First-principles data

Task: estimate the DFT (r2SCAN) result for an O atom (bonded to 2 In and 1 Ga; 2.99 Å from the defect) at interstitial H (charge -1; as a hydroxyl; nearest metals Ga at 2.3 Å, In at 2.6 Å, Zn at 3.0 Å, Ga at 3.1 Å and In at 3.1 Å) in low-density non-crystalline InGaZnO$_{4}$ (mass density 4.75 g/cm³) (remark: not checked against measurements; a learned potential made the glass; metals trap two of the electrons, and in HSE06 such forms are almost never as stable as charge +1; without the cell's charged background, about 0.2 eV higher per unit of positive charge; with the core hole its sign may differ).
Answer: initial-state O 1s core-level binding energy shift relative to the O average in the defect-free film -0.14 eV and ΔE$_{B}$(O 1s, initial state) with respect to the same site in the defect-free cell -0.11 eV